Computed values

In the lab, WS2 (hexagonal, P63/mmc) shows a formation enthalpy of -259.4 kJ/mol (298 K). 3R-tungsten disulphide (R3m) was studied in RPA@r²SCAN, where its ΔHf equals -0.98 eV atom⁻¹.
Within DFT (PBEsol), TlSnBi (P3m1) is found to have a K0 of 46 GPa.
AgCuRb2Te2 (P-6m2) was studied in HSE06 hybrid DFT, where its mass per unit volume equals 4.952 g/cm³, its mean nearest-neighbour (NN) spacing equals 3.057 angstrom, its length of lattice vector a equals 4.681 angstrom, its cell parameter along the c axis equals 10.56 angstrom and its mean interatomic distance between rubidium and its 12 nearest neighbouring atoms equals 3.778 angstrom.
Within TM, L12 AgPt3 (Pm-3m) (remark: doubtful: it includes the strain energy of another functional's geometry) is found to have a ΔHf of 0.03 eV atom⁻¹.
molybdenum(IV) sulfide (MoS2) (R-3m) was studied in r²SCAN-L, where its density of states within about 0.4 eV of the Fermi energy equals 0.479 states/eV per atom.
RbKNb2O6 (Amm2) (2 + 2 superlattice) was studied in DFT (PBEsol), where its ΔHf equals -2.61 eV atom⁻¹.
An isolated sheet of ordered Sn0.5Ge0.5Te was studied in mTASK (remark: doubtful), where its conduction band minimum below the vacuum level equals 3.64 eV.
Ag2Zn2InGa (Pm) was studied in r2SCAN meta-GGA, where its ΔHf equals 0.06 eV atom⁻¹.